According to r2SCAN, AgCuTl2Cl6 (100) [No. 139] (13.7 Å thick film) has a mean distance to the nearest neighbour of 2.503 Å, a distance between the film's outermost nuclei of 13.54 Å and a shortest distance between two atoms of 2.210 Å.
According to r2SCAN, ZnNbF6 (11-20) [No. 149] (7.5 Å thick film) has a mean distance to the nearest neighbour of 1.907 Å, a distance between the film's outermost nuclei of 8.312 Å and a shortest distance between two atoms of 1.778 Å.
At the HSE06 level, Al2GeO5 (001) [No. 63] (4.7 Å thick film) shows a mean distance to the nearest neighbour of 1.758 Å, a distance between the film's outermost nuclei of 3.146 Å and a shortest distance between two atoms of 1.692 Å.
At the r2SCAN level, In5N2PAs2 (100) [No. 44] (3.9 Å thick film) shows a mean distance to the nearest neighbour of 2.263 Å, a distance between the film's outermost nuclei of 3.675 Å and a shortest distance between two atoms of 2.069 Å.
At the r2SCAN level, cubic RuSe2 (001) (6.0 Å thick film) shows a mean distance to the nearest neighbour of 2.400 Å, a distance between the film's outermost nuclei of 4.361 Å and a shortest distance between two atoms of 2.386 Å.
According to r2SCAN, Rb2NaHgF6 (100) [No. 87] (12.3 Å thick film) has a mean distance to the nearest neighbour of 2.257 Å, a distance between the film's outermost nuclei of 11.58 Å and a shortest distance between two atoms of 2.040 Å.
At the PBEsol level, CoPdNi2 (11-20) [No. 156] (7.7 Å thick film) shows a mean distance to the nearest neighbour of 2.393 Å, a distance between the film's outermost nuclei of 6.889 Å and a shortest distance between two atoms of 2.328 Å.
At the r2SCAN level, the (110) surface of Zr3AuC [Cmcm] (6.5 Å film) shows a mean distance to the nearest neighbour of 2.310 Å, a distance between the film's outermost nuclei of 5.390 Å and a shortest distance between two atoms of 2.077 Å.